[r²SCAN] Mo₃Pt in Pm-3m, No. 221: density of states within about 0.2 eV of the Fermi level = 0.758 states/eV per atom
[r²SCAN] CoCu in P3m1, No. 156: density of states within about 0.2 eV of the Fermi level = 0.533 states/eV per atom, spin polarisation near the Fermi level = -49.08 %, largest spin moment on one atom = 1.903 μB
[GGA-PBEsol] In2B2P3As in Pmm2: density of states within about 0.2 eV of the Fermi level = 0.085 states/eV per atom
[RPBE] MnRuO3 in R3c (remark: doubtful): density of states within about 0.2 eV of the Fermi level = 0.398 states/eV per atom, spin polarisation near the Fermi level = 97.88 %, largest spin moment on one atom = 3.526 μB
[r²SCAN] tetragonal CrB, shear strain of +6.75% between the [110] and [001] directions: density of states within about 0.2 eV of the Fermi level = 0.515 states/eV per atom, energy relative to the unstrained cell = 28.16 meV/atom, shear stress = 16.20 GPa
[GGA-PBEsol] LaAl₂Ge₂ in P-3m1, No. 164, (0001) plane strained biaxially by +1.5%: density of states within about 0.2 eV of the Fermi level = 0.356 states/eV per atom, energy relative to the unstrained cell = 3.479 meV/atom, mean in-plane stress, positive in tension = 1.555 GPa
[LDA] Fe₂CoNi in Pmmm, No. 47, (001) plane strained biaxially by +2%, remaining dimensions unchanged: density of states within about 0.2 eV of the Fermi level = 1.619 states/eV per atom, mean Fermi velocity = 2.081 10⁵ m/s, spin polarisation near the Fermi level = 30.29 %, largest spin moment on one atom = 1.899 μB, mean in-plane stress, positive in tension = 9.923 GPa
[AM05] NbMoCN in P3m1, No. 156, (0001) plane strained biaxially by -1.2%: density of states within about 0.2 eV of the Fermi level = 0.259 states/eV per atom, energy relative to the unstrained cell = 6.750 meV/atom, mean in-plane stress, positive in tension = -8.611 GPa